Computed values

NbTi2C3 (space group No. 164), neutral V_C defect (next to 3 Nb and 3 Ti), 24-atom cell, μ_i = μ_i(pure element); HSE06 hybrid DFT (remark: doubtful: it includes the strain energy of another functional's geometry); E_form 0.81 eV
MnAl2 (space group No. 70), neutral V_Mn defect, supercell of 24 atoms, under aluminum-rich conditions; r2SCAN meta-GGA; E_form 1.02 eV
La2Pd4AuAl3 (space group No. 115), neutral Au_Al defect (5-fold site), 40-atom cell, μ_i = μ_i(pure element); MACE-MPA-0 (machine-learned potential); E_form 0.43 eV
Al2AsSb (space group No. 156), neutral V_As defect (site 1 of 2), 32-atom cell, μ_i = μ_i(pure element); r2SCAN+D3(BJ)-ATM; E_form 4.22 eV
IrPt2CuAl8 (space group No. 21), neutral V_Pt defect (next to 8 Al and 2 Ir), 36-atom cell, μ_i = μ_i(pure element); r2SCAN-L (remark: doubtful: it includes the strain energy of another functional's geometry); E_form 1.73 eV
B6P2AsSb3 (space group No. 156), neutral V_Sb defect (site 2 of 3), 48-atom cell, μ_i = μ_i(pure element); r2SCAN meta-GGA; E_form 4.35 eV
LaRhPdSi2 (space group No. 119), neutral Si_i defect, 25-atom cell, μ_i = μ_i(pure element); PET-MAD-S 1.6 (machine-learned potential); E_form 2.46 eV
Zn2SnSe4 (space group No. 111), neutral V_Zn defect, 28-atom cell, μ_i = μ_i(pure element); DFT (PBEsol); E_form 2.88 eV
Ti3WGeSi7 (space group P2), neutral Si vacancy (site 5 of 7), 36-atom cell, from the pure elements; r2SCAN+SOC (remark: doubtful: it includes the strain energy of another functional's geometry); E_form 2.10 eV
YGaAl2N4 (space group No. 6), neutral V_N defect (next to 1 Al, 2 Ga and 1 Y), 32-atom cell, μ_i = μ_i(pure element); r2SCAN meta-GGA; E_form 3.18 eV
Mo2Ru2CN (space group No. 6), neutral V_Mo defect (next to 2 C and 1 N), 36-atom cell, μ_i = μ_i(pure element); MACE-MPA-0 (machine-learned potential); E_form 1.63 eV
HfSeH2 (space group No. 166), neutral Li_i defect, 32-atom cell, μ_i = μ_i(pure element); MACE-MPA-0+D3(BJ) (machine-learned potential); E_form -1.93 eV
MoSn5 (space group No. 140), neutral V_Mo defect, supercell of 24 atoms, under molybdenum-rich conditions; DFT (PBEsol) (remark: doubtful); E_form 1.21 eV
Y2TeSe (space group No. 160), neutral Te_Se defect, 28-atom cell, μ_i = μ_i(pure element); HSE06 hybrid DFT (remark: doubtful: it includes the strain energy of another functional's geometry); E_form 1.15 eV
Ta4V3 (space group P6/mmm), neutral V-on-Ta antisite (14-fold site), 28-atom cell, V-rich; DFT (PBEsol); E_form 0.10 eV
HfPd2Ag (space group P4/mmm), neutral H interstitial, 32-atom cell, from the pure elements; r2SCAN meta-GGA (remark: doubtful); E_form 0.33 eV
Ag3Bi3ZrS8 (space group R-3m), neutral Ag-on-Bi antisite, 30-atom cell, from the pure elements; DFT-LDA (remark: doubtful: it includes the strain energy of another functional's geometry); E_form 1.59 eV
V2WFe (space group No. 225), neutral Va_W defect, 32-atom cell, μ_i = μ_i(pure element); BEEF-vdW; E_form 1.68 eV
ScCu2Si2 (space group I4/mmm), neutral Sc vacancy, 25-atom cell, from the pure elements; PET-OMat-S (machine-learned potential); E_form 3.50 eV
Hf3TiN2 (space group No. 38), neutral V_N defect (next to 4 Hf and 2 Ti), 24-atom cell, μ_i = μ_i(pure element); DFT-LDA (remark: doubtful: it includes the strain energy of another functional's geometry); E_form 5.36 eV
Pb4S3Te (space group No. 38), neutral V_Pb defect (site 1 of 3), 32-atom cell, μ_i = μ_i(pure element); MS2 (remark: doubtful: it includes the strain energy of another functional's geometry); E_form 2.27 eV
SrZnSi (space group P63/mmc), neutral Sr vacancy, 24-atom cell, from the pure elements; r2SCAN meta-GGA; E_form 3.66 eV
Ti12AgIn3 (space group No. 123), neutral Ag_In defect (site 2 of 2), 32-atom cell, μ_i = μ_i(pure element); r2SCAN meta-GGA; E_form 1.10 eV
Pd12In3Sb (space group No. 123), neutral V_In defect (site 2 of 2), 32-atom cell, μ_i = μ_i(pure element); r2SCAN meta-GGA; E_form 3.48 eV